Computed values

Fe3Ni2(100) surface (space group No. 12), 11.3 Å slab by MACE-MPA-0 (machine-learned potential) (remark: doubtful: the cells may differ in a second way, such as a distortion that only some of them made, so their differences needn't come from the stated change) -> surface formation energy 2.37 J/m²
CuRu2Ti(110) surface (space group No. 123), 4.3 Å slab by DFT (LDA) -> electronic DOS in a window of about ±0.2 eV centered on the Fermi energy 0.935 states/eV per atom